Computed values

[r2SCAN] As₄InY₃ (space group #221): magnetic moment = 0.00 μB/atom
[r2SCAN+rVV10] B₃₁HP₃₂Si (space group #160), NM calculation: volume = 11.7 Å³/atom
[HSE06] CsPbF₃ (cesium lead trifluoride) (space group #148): calculated least direct gap = 5.52 eV, calculated band gap with spin-orbit coupling = 5.33 eV, density = 5.26 g/cm³, energy above competing phases = 7 meV/atom [experiment: CsPbF3 (Pm-3m): density 6 g/cm³]
[r2SCAN] Al₅C₂₀N₄PSi₁₈(101̄) surface (space group #6) (remark: may be polar): surface energy = 3.06 J/m2
[r2SCAN] Al₆CrO₂₄SiV₄ (space group #1): magnetic moment = 0.00 μB/atom
[r2SCAN, for its lowest face] RbHfZr4O2N4 (space group P-6m2): work function = 2.64 eV
[r2SCAN] ScFe2Ge (space group I4/mmm): magnetic moment = 1.22 μB/atom
[PBEsol] CuN₂Ni₆Zn (space group #221): bulk modulus = 228 GPa
[r2SCAN+U] GeMoO₄ (space group #18): density = 6.26 g/cm³
[r2SCAN] Cm₃O (space group #182): bulk modulus = 62 GPa
[r2SCAN] K4Mo14N21 (space group P-6): density = 6.15 g/cm³, energy above competing phases = 46 meV/atom, cohesive energy = 5.21 eV/atom, states at Fermi level = 0.33 per eV per atom
[r2SCAN] AlCMn₂(101̄2) surface (space group #194): surface energy = 1.86 J/m2
[r2SCAN+U] Mg₂Mn₃O₈ (space group #166): formation energy = -2.13 eV/atom
[r2SCAN] Y₂WO₆ (yttrium oxytungstate) (space group #19), (112) face: surface energy = 1.04 J/m2
[GW (G₀W₀@r2SCAN)] chalcopyrite lithium aluminum ditelluride, start: r²SCAN: calculated band gap = 3.62 eV
[r2SCAN] BaPtBi (space group P-6m2): calculated band gap = 0.00 eV